Calculated properties

compound  space group  system  theory  remark  (+1/0) charge transition level above the VBM at -1.5% hydrostatic volume change [eV]  (+1/0) charge transition level above the VBM at +1.5% hydrostatic volume change [eV]  CTL (+1/0) referenced to the valence band edge, -2% in-plane biaxial strain on (001) [eV]  CTL (+1/0) referenced to the valence band edge, +2% in-plane biaxial strain on (001) [eV]  (+1/0) charge transition level above the VBM at -1% strain under uniaxial stress along [100], most favorable defect orientation [eV]  (+1/0) charge transition level above the VBM at +1% strain under uniaxial stress along [100], most favorable defect orientation [eV]
wurtzite AlN  P63mc  Ca on Al's site next to interstitial H, in its lowest form at each charge  HSE06  not checked against measurements  0.499  0.505  0.698  0.309  0.542  0.466